According to PBEsol ΔSCF on r2SCAN+rVV10 geometries, a Hf atom (in Cl2Hf; bonded to 2 Cl, and to 3 O of the surface) of the adsorbed product of the step HfCl3* → HfCl2* + Cl* (earlier: HfCl4 dissociates at its bond to Cl) on clean (-111)-oriented monoclinic HfO2 surface (surface coverage 0.76 nm⁻²) (remark: its lab check passed, but had no case like this; the product may have lower forms; less sure for a transition metal in a compound) has an EB(Hf 4f7/2) − EB(substrate Hf 4f7/2) of 0.11 eV.